Calculated properties

Formula, Space group, Functional, Result
Cu2Ca3O5, No. 71, HSE06, maximum magnitude of the atomic-sphere moment μ(Cu) 0.64 μ_B
MgMnVF6, P42nm, r2SCAN+U, shear modulus μ 36.0 GPa; Young's modulus E 96.6 GPa; ν 0.34; theoretical density 3.71 g cm⁻³; bulk modulus −V(∂P/∂V) 102 GPa; universal anisotropy index A^U 2.5
GaRuFeTa, No. 216, r2SCAN, shortest Ru–Ga bond length 2.61 Å; shortest Ta–Fe bond length 2.61 Å
PuY3Rb4O8, No. 166, r2SCAN, V/N 17.4 Å^3/atom
Eu2CaAsCl3, No. 123, HSE06, theoretical smallest valence-to-conduction band separation at the same k-point 0.88 eV
Ga3IrCo2Hf3, No. 189, r2SCAN, d ln M/d ln V 2.96; bulk modulus −V(∂P/∂V) 159 GPa
InAg2SiTe4, No. 42, r2SCAN+rVV10, average QTAIM charge of Ag 0.14 e; average QTAIM charge of In 0.68 e; average QTAIM charge of Si 0.80 e; average QTAIM charge of Te -0.44 e
GeSbS, No. 52, r2SCAN+rVV10, shear modulus μ 11.0 GPa; Young's modulus E 28.2 GPa; ν 0.28; theoretical density 4.34 g cm⁻³; bulk modulus −V(∂P/∂V) 15.8 GPa; universal anisotropy index A^U 4.5
Ir2RuV3, No. 123, r2SCAN, ratio of absorption cross-section to particle volume for a small sphere suspended in water at wavelengths of 400 to 700 nm 7.5 μm²/μm³; ratio of absorption cross-section to particle volume for a small sphere suspended in water at wavelengths of 700 to 1350 nm 3.6 μm²/μm³
CrMgLa2O6, No. 2, r2SCAN + SOC, MAE/V 0.013 MJ/m³; magnetic anisotropy energy (MAE) 0.0094 meV per magnetic atom
TiO2, Pnma, r2SCAN, average QTAIM charge of Ti 2.36 e; average QTAIM charge of O -1.18 e
MgFe2Pd9, P4/mmm, r2SCAN, shortest Fe–Pd bond length 2.68 Å; smallest palladium–palladium separation d_min 2.71 Å; shortest Mg–Pd bond length 2.75 Å